DFT results

- FeRhSe2 in P-4m2, freestanding sheet, number of layers: 2: rev-vdW-DF2 E_vac − E_F 4.08 eV
- SrCaAu2Sn2 in P-3m1: PET-OMat-S (machine-learned potential) Voigt–Reuss–Hill shear modulus 27.61 GPa, Young's modulus (Voigt–Reuss–Hill average) 69.60 GPa, C11 114.7 GPa, C12 43.02 GPa, C13 23.13 GPa, C33 59.05 GPa
- YCuSi in P-6m2, (11-20) surface plane, t_film = 8.1 Å: TM average DOS within approximately ±0.2 eV of the Fermi level 0.550 states/eV per atom
- AlB2 in P6/mmm: LDA average DOS within approximately ±0.4 eV of the Fermi level 0.125 states/eV per atom
- Mg2LaPt2 in I4/mmm, (100) surface plane, t_film = 8.1 Å: HSE (remark: doubtful: it includes the strain energy of another functional's geometry) specific surface energy 1.09 J m⁻²
- In2Ga2S3Te in P3m1, neutral Ga-on-Te antisite, 32-atom cell: MGGAC (remark: doubtful: the moment doesn't fit the electron count, so bands are partly filled on this k-mesh) total spin moment m_s of the cell 0.778 Bohr magnetons, maximum atom-resolved spin moment 0.174 Bohr magnetons
- MgLa2Y in C2/m: MACE-MPA-0 (machine-learned potential) formation energy -0.05 eV atom⁻¹
- CuInSiTe4 in I-4, S_Te, substituted fraction x = 1/20: HSE theoretical largest eigenvalue gap in the neighborhood of the Fermi level 1.862 eV, theoretical energy gap between occupied and unoccupied states 1.862 eV